When a surface Ru atom (bonded to 9 Ru, and to S of the adsorbate; level with the adsorbate-free surface's top heavy atom; one of 2 alike) beside intact adsorbed SF4 on bare Ru(0001) (coverage 0.99 per nm²) is calculated with r2SCAN ΔSCF on r2SCAN+rVV10 geometries (remark: its lab check passed, but had no case like this; at best metastable, as a reacted form is lower), the binding energy Eb of the ruthenium 3d5/2 level with respect to the Fermi energy after calibration to one experimental line is 279.61 eV, the Ru 3d5/2 chemical shift referenced to the substrate's own Ru 3d5/2 line is -0.38 eV, the ΔBE_initial(Ru 3d5/2) vs. substrate peak is -0.38 eV and the final-state contribution to the Ru 3d5/2 core-level shift relative to the substrate peak is 0.00 eV.